α-cristobalite SiO2(101) with 4.9 single silanols per nm², band of the O-H stretch of OH bonded to two Hf (one mode per cell) at the reacting site after the step Hf-O-H* + Hf(NMe2)4 → Hf-O-Hf(NMe2)3* + HNMe2 (earlier: HfCl4 binds at O-H and loses Cl as HCl, then H2O replaces the grafted group's Cl with OH, releasing HCl (three times)), 1.6 nm² cell by r2SCAN+rVV10 (remark: such values missed their lab check in r2SCAN+rVV10; the product may have lower forms) -> harmonic wavenumber 3832 cm-1, anharmonic wavenumber (Morse estimate) 3644 cm-1, harmonic wavenumber with D in place of H 2791 cm-1
β-Si3N4(0001) with 6.0 NH2/nm² and 6.0 NH/nm², band of the antisymmetric N-H stretch of weakly hydrogen-bonded NH2 bonded to Hf and Si (the higher in wavenumber of 2 such; one mode per cell) at the reacting site after the step N-HfCl2(NH2)* + NH3 → N-HfCl(NH2)2* + HCl (earlier: HfCl4 binds at N-H and loses Cl as HCl, then NH3 replaces the grafted group's Cl with NH2, releasing HCl), 1.5 nm² cell by r2SCAN+rVV10 (remark: such values missed their lab check in r2SCAN+rVV10; the product may have lower forms) -> harmonic wavenumber 3597 cm-1, harmonic wavenumber with D in place of H 2653 cm-1